DFT results

| crystal | symmetry | case | functional | remark | result |
|---|---|---|---|---|---|
| MgO | Fm-3m | H on O's site, charge +1, no free-carrier scattering, 1e20 defects/cm³ | PBEsol (partly with r2SCAN force constants) + T-matrix and Boltzmann transport | the same calculation in r2SCAN missed its lab check on dopants that give free carriers | κ_lat at 300 K with the defects modeled as pure mass disorder 53.5 W/(m·K) |
| C (carbon) | Fd-3m, no. 227 | Na interstitial (Na_{i}), q = +1, n_def = 1 × 10²⁰ cm⁻³, no scattering by free carriers | PBEsol (partly with r2SCAN force constants) + T-matrix and Boltzmann transport | the same calculation in r2SCAN missed its lab check on dopants that give free carriers; from a small supercell, whose images affect the defect strongly | lattice thermal conductivity at 300 K with defect scattering from force-constant changes only (defect mass neglected) 703 W/(m·K) |